Cd4SSeTe2 in P-42m, +4.5% shear deformation between [001] and [100] by DFT-PBEsol → energy relative to the unstrained structure 3.796 meV atom⁻¹, shearing stress (τ) 0.900 GPa
Be3MgS2Se2 in R3m by DFT-r2SCAN → static εr 8
Mg2Hg2SSe3 in P3m1, (10-10) biaxial strain, ε = -2% by DFT-r2SCAN (remark: without LO-TO splitting) → highest optical phonon frequency at Γ 354 cm⁻¹
gold aluminum sulfide (AuAlS2) in R-3m by mTASK (remark: doubtful) → electron effective mass m* 0.37 m0
scandium hafnium tantalum oxide (Sc2HfTaO) in P4/mmm by CHGNet 0.3.0 (machine-learned potential) → lowest zone-centre optic mode frequency (negative when imaginary) -142.0 cm⁻¹
Ba4N2HI in R-3m by DFT-r2SCAN (remark: without LO-TO splitting) → highest optical phonon frequency at Γ 714 cm⁻¹
mercury zinc cadmium selenide (HgZnCdSe3) in Cc, under uniaxial strain of +2% in the [010] direction, other dimensions fixed by DFT-HSE06 → lowest zone-centre optic mode frequency (negative when imaginary) 31.30 cm⁻¹
lanthanum aluminum sulfide (LaAlS2) in Pmn21 by DFT-r2SCAN → formation enthalpy -1.7 eV atom⁻¹
HgInSbSe in R3m by DFT (LDA) → volume 31 A^3/atom
InAl3Sb2As2 in Cm, (010) biaxial strain, ε = +0.8% by DFT-HSE06 → calculated min. direct gap 0.541 eV, energy relative to the unstrained structure 1.361 meV atom⁻¹, average in-plane stress (tensile positive) 0.991 GPa
KNa3S4O10 in Pm by DFT-HSE06 → calculated band gap 4.8 eV
francium gold bromide (Fr4AuBr3) in Cmmm by DFT-PBEsol (remark: without LO-TO splitting) → highest optical phonon frequency at Γ 80 cm⁻¹